With r²SCAN, we obtain for rhombohedral CaMgPH in No. 166 a cell volume per atom of 18.5 A^3/atom.
Calculations on monoclinic MnCoO$_{4}$ in No. 4 with rVV10 (remark: doubtful) yield a cell volume per atom of 10.4 A^3/atom.